Task: estimate the r2SCAN+rVV10 result for C11b FeAl₂.
Answer: W_adh with MgO(001) (DFT, r²SCAN+rVV10) 2.03 J m⁻², specific interfacial energy σ with the (001) face of MgO calculated using r2SCAN+rVV10 1.03 J m⁻² and W_ad/W_coh with MgO(001) (r²SCAN+rVV10) 0.56

Q: What does r2SCAN+rVV10 give for Y₄C₅ [Pbam] (partner: MgO(001), face: (0 0 1))?
A: The W_adh with MgO(001) (DFT, r²SCAN+rVV10) is 0.93 J m⁻² and the W_ad/W_coh with MgO(001) (r²SCAN+rVV10) is 0.26.

Task: estimate the r2SCAN+rVV10 result for VTe₅ [Cmcm].
Answer: W_adh with MgO(001) (DFT, r²SCAN+rVV10) 0.23 J m⁻² and specific interfacial energy σ with the (001) face of MgO calculated using r2SCAN+rVV10 1.18 J m⁻²

Q: What does r2SCAN+rVV10 give for Y₂Mo₃Si₄ [P2₁/c]?
A: The W_adh with MgO(001) (DFT, r²SCAN+rVV10) is 1.01 J m⁻².

Task: estimate the r2SCAN+rVV10 result for Hf2SnC MAX phase [P63/mmc].
Answer: W_adh with MgO(001) (DFT, r²SCAN+rVV10) 1.24 J m⁻²

Q: What does r2SCAN+rVV10 give for lanthanum monosilicide (LaSi) [Cmcm]?
A: The W_adh with MgO(001) (DFT, r²SCAN+rVV10) is 0.55 J m⁻², the specific interfacial energy σ with the (001) face of MgO calculated using r2SCAN+rVV10 is 1.57 J m⁻² and the W_ad/W_coh with MgO(001) (r²SCAN+rVV10) is 0.32.

Q: What does r2SCAN+rVV10 give for La₃AlGe [Fmmm] (partner: MgO(001), face: (1 1 5))?
A: The W_adh with MgO(001) (DFT, r²SCAN+rVV10) is 0.60 J m⁻², the W_ad/W_coh with MgO(001) (r²SCAN+rVV10) is 0.28 and the specific interfacial energy σ with the (001) face of MgO calculated using r2SCAN+rVV10 is 1.73 J m⁻².

Q: What does r2SCAN+rVV10 give for Al2Hf5N3 [R-3m]?
A: The W_adh with MgO(001) (DFT, r²SCAN+rVV10) is 0.83 J m⁻², the specific interfacial energy σ with the (001) face of MgO calculated using r2SCAN+rVV10 is 2.47 J m⁻² and the W_ad/W_coh with MgO(001) (r²SCAN+rVV10) is 0.20.

Task: estimate the r2SCAN+rVV10 result for TiSi2-type titanium digermanide.
Answer: W_adh with MgO(001) (DFT, r²SCAN+rVV10) 1.07 J m⁻²

Q: What does r2SCAN+rVV10 give for Ta₅Ga₂Si [I4/mcm]?
A: The W_adh with MgO(001) (DFT, r²SCAN+rVV10) is 1.17 J m⁻² and the W_ad/W_coh with MgO(001) (r²SCAN+rVV10) is 0.19.

Task: estimate the r2SCAN+rVV10 result for TaTc [Pm-3m].
Answer: W_adh with MgO(001) (DFT, r²SCAN+rVV10) 1.27 J m⁻²

Q: What does r2SCAN+rVV10 give for TaNb [Cmmm]?
A: The W_adh with MgO(001) (DFT, r²SCAN+rVV10) is 1.01 J m⁻², the specific interfacial energy σ with the (001) face of MgO calculated using r2SCAN+rVV10 is 3.17 J m⁻² and the W_ad/W_coh with MgO(001) (r²SCAN+rVV10) is 0.17.

Task: estimate the r2SCAN+rVV10 result for Ti5VC3 [C2/m].
Answer: W_adh with MgO(001) (DFT, r²SCAN+rVV10) 1.31 J m⁻² and W_ad/W_coh with MgO(001) (r²SCAN+rVV10) 0.21

Q: What does r2SCAN+rVV10 give for ScZr₃Sb₂ [I4mm]?
A: The W_adh with MgO(001) (DFT, r²SCAN+rVV10) is 0.96 J m⁻² and the W_ad/W_coh with MgO(001) (r²SCAN+rVV10) is 0.37.

Task: estimate the r2SCAN+rVV10 result for Zn₂Sn₂As₃N [C2] (partner: MgO(001), face: (1 0 0)).
Answer: W_adh with MgO(001) (DFT, r²SCAN+rVV10) 0.25 J m⁻²

Q: What does r2SCAN+rVV10 give for hafnium digermanide (HfGe₂) [Cmcm]?
A: The W_adh with MgO(001) (DFT, r²SCAN+rVV10) is 0.69 J m⁻², the specific interfacial energy σ with the (001) face of MgO calculated using r2SCAN+rVV10 is 2.01 J m⁻² and the W_ad/W_coh with MgO(001) (r²SCAN+rVV10) is 0.24.

Task: estimate the r2SCAN+rVV10 result for Co₂Sn₃S₃ [R-3] (partner: MgO(001)).
Answer: W_adh with MgO(001) (DFT, r²SCAN+rVV10) 0.25 J m⁻², W_ad/W_coh with MgO(001) (r²SCAN+rVV10) 0.10 and specific interfacial energy σ with the (001) face of MgO calculated using r2SCAN+rVV10 2.24 J m⁻²

Q: What does r2SCAN+rVV10 give for La₃Ga₄ [Immm]?
A: The W_adh with MgO(001) (DFT, r²SCAN+rVV10) is 0.54 J m⁻².

Q: What does r2SCAN+rVV10 give for La₂GeAs [Cmcm]?
A: The W_adh with MgO(001) (DFT, r²SCAN+rVV10) is 0.63 J m⁻².

Q: What does r2SCAN+rVV10 give for ScZr₂In [P4/mmm] (partner: MgO(001))?
A: The W_adh with MgO(001) (DFT, r²SCAN+rVV10) is 2.19 J m⁻².